Computed values

m-HfO₂, Ag on the Hf site, net magnetization 0 μB (q = +1), 1 μB (q = 0) | DD-r2SCAN + one-dimensional multiphonon theory with HSE06 coupling (remark: one charge is never the lowest (negative U); the carrier changes its orbital on the way; one vibration describes it poorly; from an extrapolated curve; other routes probably dominate; such values missed their lab check badly, and real capture can be far faster) | direct multiphonon capture cross-section at 300 K (electron capture at charge +1) 1.7e-18 cm²
4H-SiC, P-vacancy pair (P_C–V_Si), Si on h and C on k, m = 0 μB at charge -1, m = 1 μB at charge -2, q = -2 in a metastable configuration | HSE06 + one-dimensional multiphonon theory (remark: the same atoms are lower as another defect; such values missed their lab check badly, and real capture can be far faster) | direct multiphonon capture cross-section at 300 K (electron capture at charge -1) 8.6e-17 cm² | direct multiphonon capture cross-section at 150 K (electron capture at charge -1) 2.9e-17 cm² | direct multiphonon capture cross-section at 450 K (electron capture at charge -1) 1.3e-16 cm² | direct multiphonon capture coefficient at 300 K (electron capture at charge -1) 1.7e-09 cm³/s | activation energy of the capture cross-section near 300 K (electron capture at charge -1) 0.03 eV